DFT results

[r2SCAN ΔSCF on r2SCAN+rVV10 geometries] Si(100)-(2×1), with one OH and one H on each dimer, and every OH on the same side of the row, Cl atom (in Cl2P; bonded to P; one of 2 alike) of reacted PCl3 (split into Cl2P (on Si) and Cl (on Si)), coverage 0.85 per nm² (remark: its lab check passed, but had no case like this; the surface is metastable, as it has a lower form; other products may be lower): core-level Cl 2p3/2 binding energy (from the vacuum level of the adsorbate-free surface, calibrated to one measured line) = 204.08 eV
[RPBE//r2SCAN+rVV10] initially bare Ir(100), after adsorbing 3.4 Cl per nm², removal of one surface atom as IrCl3(g), 1.18 nm² cell (remark: not checked against measurements; an upper bound): removal energy (at the easiest site found, with any ligands taken from the surface) = 5.43 eV
[transition-state theory on r2SCAN+rVV10] isolated Ti_ad on Au(111) (biaxial tension, ε = 3%) (remark: not checked against measurements; the adatom is metastable, as it's lower once it enters or rearranges the surface; functionals disagree on its spin; the prefactor is assumed, and may be tenfold off): rate per path of exchange with a surface atom (25 °C) = 1.5e+11 s⁻¹
[PBEsol ΔSCF on r2SCAN+rVV10 geometries] bare C54-phase TiSi2(001), surface Ti atom (bonded to 7 Si, and to S of the adsorbate; 0.1 Å below the adsorbate-free surface's top heavy atom) beside adsorbed atomic S, adsorbed at an areal density of 0.64/nm² (remark: its lab check passed, but had no case like this; the thin slab distorts; the surface is metastable, as it has a lower form; its calibration, in a metal, may not carry over): core-level Ti 2p3/2 binding energy (from the Fermi level, calibrated to one measured line) = 453.84 eV